DFT results

Within r²SCAN with HSE06 band edges, an interstitial Pd atom in beta-gallium oxide (remark: further charges may be stable) is found to have a ZPL position for hole capture by a center of charge +1 of 2.09 eV, a lattice relaxation energy for hole capture by the +1 charge state of 1.10 eV, a mean phonon energy E_ph for capture of a hole by the +1 charge state of 48 meV, a Huang–Rhys factor (lower bound) for hole capture in the +1 charge state of 22.8, a classical hole capture barrier from the configuration coordinate diagram (initial charge +1) of 0.23 eV and an emission peak energy for radiative hole capture in charge state +1 of 1.00 eV. Within r²SCAN with HSE06 band edges, a Nb substitutional on Hf in Hf₃O₃N₂ (space group Cm, No. 8) (on the 2a site, fractional coordinates 0.73, 0, 0.88) (remark: further charges may be stable) is found to have a ZPL position for hole capture by a center of charge 0 of 3.34 eV, a lattice relaxation energy for hole capture by the 0 charge state of 0.76 eV, a mean phonon energy E_ph for capture of a hole by the 0 charge state of 77 meV, a Huang–Rhys factor (lower bound) for hole capture in the 0 charge state of 9.9, a classical hole capture barrier from the configuration coordinate diagram (initial charge 0) of 2.18 eV and an emission peak energy for radiative hole capture in charge state 0 of 2.58 eV. Within r²SCAN with HSE06 band edges, Nb on Hf's site in Ca2HfZrO6 (space group P21/c) (remark: further charges may be stable) is found to have a ZPL position for hole capture by a center of charge 0 of 4.57 eV, a lattice relaxation energy for hole capture by the 0 charge state of 1.01 eV, a mean phonon energy E_ph for capture of a hole by the 0 charge state of 83 meV, an emission peak energy for radiative hole capture in charge state 0 of 3.56 eV and an emission linewidth at room temperature for hole capture by the 0 charge state of 0.71 eV. Within r²SCAN with HSE06 band edges, an interstitial Cu atom in smithsonite (zinc carbonate) (space group R3̄c, No. 167) is found to have a zero-phonon line (ZPL) for electron capture at q = +2 of 4.57 eV, an E_rel (e⁻ capture at q = +2) of 1.25 eV, a mean phonon energy of the q → q − 1 electron-capture transition with q = +2 of 73 meV, a photoluminescence peak energy for radiative recombination of a conduction-band electron with the defect in charge state +2 of 3.32 eV and a PL band width W(300 K) for electron capture by the +2 state of 0.75 eV.